Calculated properties

Q: What does PBEsol with the coupling to phonons give for LaNbSi<sub>3</sub> [P6<sub>3</sub>/mmc, hexagonal]?
A: The Sommerfeld coefficient γ is 11.49 mJ/(mol K²).

Task: estimate the PBEsol with the coupling to phonons result for hexagonal ZrP [P6<sub>3</sub>/mmc, hexagonal].
Answer: Sommerfeld coefficient γ 1.72 mJ/(mol K²)

Q: What does PBEsol with the coupling to phonons give for Ti<sub>2</sub>Zn<sub>3</sub>Al<sub>3</sub> [Pmmm, orthorhombic]?
A: The Sommerfeld coefficient γ is 8.18 mJ/(mol K²).

Q: What does PBEsol with the coupling to phonons give for NiPdSi<sub>2</sub> [P2<sub>1</sub>/m, monoclinic]?
A: The Sommerfeld coefficient γ is 3.71 mJ/(mol K²).

Task: estimate the PBEsol with the coupling to phonons result for PrSi [Pnma, orthorhombic].
Answer: Sommerfeld coefficient γ 4.77 mJ/(mol K²)

Q: What does PBEsol with the coupling to phonons give for Bi3Te4 [R-3m]?
A: The Sommerfeld coefficient γ is 13.17 mJ/(mol K²).

Task: estimate the PBEsol with the coupling to phonons result for Zr<sub>2</sub>Si [I4/mcm, tetragonal].
Answer: Sommerfeld coefficient γ 3.88 mJ/(mol K²)

Task: estimate the PBEsol with the coupling to phonons result for Sc<sub>8</sub>C<sub>2</sub>N<sub>3</sub> [C2/m, monoclinic].
Answer: Sommerfeld coefficient γ 47.13 mJ/(mol K²)

Task: estimate the PBEsol with the coupling to phonons result for In<sub>2</sub>S [P-3m1, trigonal].
Answer: Sommerfeld coefficient γ 4.16 mJ/(mol K²)

Q: What does PBEsol with the coupling to phonons give for Y<sub>2</sub>SCl<sub>2</sub> [R-3m, rhombohedral]?
A: The Sommerfeld coefficient γ is 6.13 mJ/(mol K²).

Q: What does PBEsol with the coupling to phonons give for ScZr<sub>2</sub>N<sub>3</sub> [Immm, orthorhombic]?
A: The Sommerfeld coefficient γ is 5.25 mJ/(mol K²).

Q: What does PBEsol with the coupling to phonons give for Ba<sub>7</sub>Pd<sub>5</sub> [C2/m, monoclinic]?
A: The Sommerfeld coefficient γ is 17.12 mJ/(mol K²).